Crystal; System; Theory; Remark; Result
unmodified tungsten (110); ordered monolayer of the alcohol C4H10O (R-OH → RO* + ½ H2, R = butyl), coverage 4.04 molecules nm⁻², 2 per surface cell; r2SCAN+rVV10 on rev-vdW-DF2 geometries; "this kind of calculation missed its lab check; such changes were mostly too negative"; overlayer-induced change in work function ΔW -2.31 eV
unmodified copper (100); ordered monolayer of the carboxylic acid C7H6O2 (R-COOH → RCOO* + ½ H2, R = phenyl), coverage 4.51 molecules nm⁻², 2 per surface cell; BEEF-vdW on rev-vdW-DF2 geometries; "this kind of calculation missed its lab check; such changes were mostly too negative"; overlayer-induced change in work function ΔW -1.24 eV
α-Al2O3(0001) (hydroxylated, 15.3 μ-OH/nm²); ordered monolayer of the aminosilane C14H16F17NSi (O-H* + R-SiMe2(NMe2) → O-SiMe2R* + HNMe2, R = 1H,1H,2H,2H-perfluorodecyl), coverage 3.41 molecules nm⁻², 2 per surface cell; BEEF-vdW on rev-vdW-DF2 geometries; "this kind of calculation missed its lab check; such changes were mostly too negative"; work function shift relative to the uncoated surface, from the vacuum potential step in the absence of band bending 2.40 eV
unmodified molybdenum (110); ordered monolayer of the alcohol C18H38O (R-OH → RO* + ½ H2, R = octadecyl), coverage 4.09 molecules nm⁻², 2 per surface cell; rev-vdW-DF2; "this kind of calculation missed its lab check; such changes were mostly too negative"; overlayer-induced change in work function ΔW -1.98 eV